Computed values

Co2Ag2Ir3 (space group Cm), +0.8% biaxial strain in the (001) plane by r2SCAN meta-GGA → net magnetic moment μ 0.82 μ_B/atom
YGaN2 (space group R-3m) by r2SCAN meta-GGA (remark: without LO-TO splitting) → highest-frequency Γ mode without LO–TO splitting 605 cm-1
IrCo₄Ni₃ (space group C2/m) by SevenNet-l3i5 (machine-learned potential) → heat of formation 0.02 eV atom⁻¹
CsHgZn3As3 (space group Pmm2) by PET-MAD-S 1.6 (machine-learned potential) → heat of formation -0.28 eV atom⁻¹
SnPt₂O₆ (space group C2/m), [001]–[010] shear strain: +3% by r2SCAN meta-GGA → calculated energy gap 1.89 eV
Ga₅Al₃Se₅S₃ (space group P3m1), at 4.5 gigapascals by GLLB-SC (remark: doubtful) → electron effective mass m* 0.56 m₀
C₂₆H₁₀N₄ (space group P1̄), at 6 gigapascals by r²SCAN+D3(BJ) (remark: without LO-TO splitting) → highest-frequency Γ mode without LO–TO splitting 3259 cm-1
Ti₄GaSiC₂ (space group P6̄m2) by HSE06 hybrid DFT (remark: doubtful: it includes the strain energy of another functional's geometry) → heat of formation -0.91 eV atom⁻¹